First-principles data

Crystal & Space group & Case & Theory & Result \\
\hline
Mo4Fe4Si7 & I4/mmm & - & r²SCAN & theoretical band gap 0.00 eV \\
trigonal Ni3AlO6 & No. 164 & - & PBEsol+DMFT at 600 K & proportion of states on the magnetic ions at that gap's poorer edge 0.00 % \\
tetragonal ZnAlBS4 & No. 82 & - & r²SCAN & bulk elastic modulus 69 GPa \\
hexagonal MnAlB4 & No. 191 & transition: Néel & r²SCAN & ΔE (magnetically ordered → spin-disordered) 174 meV per spin; retention of local moment size upon spin disordering 101 %; pressure of the spin-disordered paramagnetic state relative to the magnetically ordered state 1.2 GPa \\